Calculated properties

CHf2O (Fd-3m, #227) / r²SCAN / formation enthalpy: -1.92 eV per atom
Cs2Ge5La4Se7Th2 (P1, #1) / GGA-PBEsol / formation enthalpy: -1.29 eV per atom